Simulation summary

Q: What does LAK on r²SCAN geometries give for an O atom (bonded to 1 In, 1 Ga and 1 Zn; to 1 In, 1 Ga and 2 Zn without the defect; 2.38 Å from the defect) at an O vacancy (charge +2; the missing O was bonded to 2 In and 2 Zn; nearest metals Zn at 2.2 Å, In at 2.3 Å, In at 2.4 Å, Zn at 2.5 Å and Zn at 3.4 Å) in glassy InGaZnO4 (remark: such values missed their lab check; a learned potential made the glass)?
A: The C_Q (e²qQ/h) of ¹⁷O is 4.95 MHz.